Computed values

## h-BN (space group P63/mmc), Be on B's site next to a vacancy of N, at the measured lattice, charge -1, spin 1/2, about C2v symmetry, nucleus: B with 3 N at 1.40 to 1.46 Å, 2.59 Å from the atom with the most spin, mean of 2 alike
r2SCAN on HSE06 geometries results
remark: in a test radical the isotropic part was over 25% off the all-electron value
a$_{iso}$(¹¹B): 2.77 MHz
axial part b of the boron-11 hyperfine tensor (where A∥ = a + 2b): 1.27 MHz